{"compound": "tetragonal zirconium germanate (ZrGeO₄)", "space_group": "I4₁/amd, No. 141", "method": "PBEsol", "computed band gap [eV]": 4.27}
{"compound": "monoclinic In₅Ag₁₂Au₂", "space_group": "C2/m, No. 12", "method": "r2SCAN", "computed band gap [eV]": 0.00}
{"compound": "Sr2ZnP2", "space_group": "Ibam", "method": "HSE06", "computed band gap [eV]": 1.42}
{"compound": "trigonal Mn₂CaO₈", "space_group": "P3̄m1, No. 164", "method": "r²SCAN+rVV10", "computed band gap [eV]": 1.82}
{"compound": "ScAlTe3", "space_group": "R-3", "method": "optB88-vdW", "computed band gap [eV]": 0.28}
{"compound": "IrGeSe", "system": "film, in (001) orientation,, approximately 14 Å thick, indexed in the ordered unit cell, with Te on the outermost Se sites", "method": "HISS", "computed band gap [eV]": 0.00}
{"compound": "rhombohedral ZnSnSSe", "space_group": "R3m, No. 160", "system": "two-dimensional (2D) nanosheet, N = 2 layers", "method": "rev-vdW-DF2", "computed band gap [eV]": 1.27}
{"compound": "triclinic GaAl₃Mg₂S₄Se₄", "space_group": "P1, No. 1", "method": "DD-RSH-CAM", "computed band gap [eV]": 4.50}
{"compound": "monoclinic Zn₂CuBSe₄", "space_group": "C2, No. 5", "method": "WC", "computed band gap [eV]": 0.92}
{"compound": "MnGe₄Se₅", "system": "film, in (100) orientation,, thickness of about 9 Å, with substitution of the outermost Ge by Sn", "method": "r2SCAN", "computed band gap [eV]": 0.67}
{"compound": "tetragonal PtFe₃ (100)", "space_group": "I4/mmm, No. 139", "system": "3.7 Å thick film", "method": "r2SCAN", "computed band gap [eV]": 0.00}
{"compound": "AgZn2BO4", "space_group": "I-42m", "system": "(100) surface, 9.5 Å film", "method": "HSE03", "computed band gap [eV]": 1.88}
{"compound": "cubic SrBaSi", "space_group": "F4̄3m, No. 216", "method": "SCAN", "computed band gap [eV]": 0.37}
{"compound": "Sc₆SiSe₅", "system": "film, in (010) orientation,, approximately 12 Å thick, {110} in cubic notation, with yttrium replacing the outermost scandium", "method": "HSE06", "computed band gap [eV]": 0.00}
{"compound": "monoclinic tantalum diarsenide (TaAs₂)", "space_group": "C2/m, No. 12", "method": "HISS", "computed band gap [eV]": 0.00}
{"compound": "Cs2Cu2SSe", "space_group": "Amm2", "system": "(010) surface, 8.0 Å film", "method": "HSE06", "computed band gap [eV]": 1.28}